Compound, Space group, System, Theory, Result
tetragonal V2FeB2, "P4/mbm, tetragonal", Sb at infinite dilution, r²SCAN, solution energy of Sb 3.19 eV; ΔH_sol(Sb) at saturation 3.19 eV; lattice volume change per dissolved antimony atom 9.0 Å^3
cubic Fe2CoSn, "F-43m, cubic", Sb at infinite dilution, r²SCAN, solution energy of Sb -0.06 eV; ΔH_sol(Sb) at saturation -0.02 eV; lattice volume change per dissolved antimony atom -0.8 Å^3
C11b WSi2, -, Sb at infinite dilution, r²SCAN, solution energy of Sb 2.30 eV; ΔH_sol(Sb) at saturation 2.30 eV; lattice volume change per dissolved antimony atom 9.4 Å^3
Zr2Mo2C3, C2/m, dilute Sb solute, r²SCAN, solution energy of Sb 4.30 eV; ΔH_sol(Sb) at saturation 4.40 eV; lattice volume change per dissolved antimony atom 4.6 Å^3
MnP-type NiSi, "Pnma, orthorhombic", Sb at infinite dilution, r²SCAN, solution energy of Sb 1.35 eV; ΔH_sol(Sb) at saturation 1.35 eV; lattice volume change per dissolved antimony atom 10.0 Å^3; enthalpy of solution at saturation relative to that from the pure element 0.00 eV
orthorhombic NbSi, "Cmcm, orthorhombic", Sb at infinite dilution, r²SCAN, solution energy of Sb 2.22 eV; ΔH_sol(Sb) at saturation 2.31 eV; lattice volume change per dissolved antimony atom 11.2 Å^3
Co7NiSi16, Fm-3m, dilute Sb solute, r²SCAN, solution energy of Sb 1.48 eV; ΔH_sol(Sb) at saturation 1.48 eV; lattice volume change per dissolved antimony atom 10.1 Å^3
Fe5Co4, I4/mmm, dilute Sb solute, r²SCAN, solution energy of Sb 1.18 eV; ΔH_sol(Sb) at saturation 1.26 eV; lattice volume change per dissolved antimony atom 9.0 Å^3
Ti2Rh5Al, Pbam, dilute Sb solute, r²SCAN, solution energy of Sb -1.35 eV; ΔH_sol(Sb) at saturation -0.06 eV; lattice volume change per dissolved antimony atom 6.8 Å^3
orthorhombic MnFe2Ge3, "Cmmm, orthorhombic", Sb at infinite dilution, r²SCAN, solution energy of Sb 0.14 eV; ΔH_sol(Sb) at saturation 0.24 eV; lattice volume change per dissolved antimony atom 5.6 Å^3